Computed values

Q: What does LAK on r2SCAN geometries give for tellurium-doped InAs (F-43m) with a dopant concentration of 2.8×10²⁰ atoms/cm³ (1.56% of the arsenic replaced) (neutral dopants in a periodic supercell, lattice constants fixed at the undoped r2SCAN+rVV10 values, without SOC) (remark: the same calculation in HSE06 missed its lab check; the sampled k-points may miss some valleys)?
A: The Fermi level position above the VBM is 1.661 eV, the increase in the optical absorption threshold energy is 1.153 eV, the electron effective mass from the plasma frequency is 0.243 m₀ and the ω_p (unscreened) is 1.26 eV.

Q: What does TASK on r2SCAN geometries give for heavily silicon-doped ZnO (P63mc, 6.25% of the zinc replaced, 2.6×10²¹ dopant atoms/cm³) (periodic dopants in the neutral charge state, lattice vectors of the r2SCAN-relaxed undoped host, spin-orbit effects omitted) (remark: the same calculation in HSE06 missed its lab check; the Fermi level is uncertain)?
A: The Fermi level position above the VBM is 3.898 eV and the increase in the optical absorption threshold energy is 2.189 eV.